Ga2V2O7 (C2/m), (110) surface, 9.7 Å film by DFT (PBEsol) -> work function φ 4.53 eV